## TaW, (100) film, about 8 Å thick, with Ti for the outermost Ta
AM05 results
work function: 3.65 eV

## hexagonal NbSiC2 (No. 186), (11-20) surface plane, 6.4 Å thin film
DFT (LDA) results
remark: doubtful
work function: 3.83 eV

## B20 NiSi (P213), (001) surface, 8.9 Å film
DFT (LDA) results
work function: 4.82 eV
measured: NiSi (Pnma): work function = 4.82 eV

## orthorhombic FeTe2, (001) surface plane, 11.5 Å thin film
DFT-PBEsol results
remark: doubtful
work function: 4.82 eV